BiSiTe3 [P-31m], Se on Te's site
functional: r2SCAN+rVV10 with HSE06 band edges
zero-phonon line for hole capture in charge state -2: 0.94 eV
relaxation energy for hole capture in charge state -2: 0.33 eV
mean phonon energy of the q → q + 1 hole-capture transition with q = -2: 14 meV
lower-bound Huang-Rhys factor for capture of a hole by the defect with charge -2: 23.5
classical NMP hole-capture barrier (initial charge state -2): 0.28 eV
vertical emission energy for radiative hole capture by the -2 state: 0.61 eV

monoclinic La₂O₂(O₂) [#12], (001)-oriented surface, outermost layer O, subsurface La
functional: r2SCAN
outward relaxation of surface O atoms relative to the slab center: -0.09 Å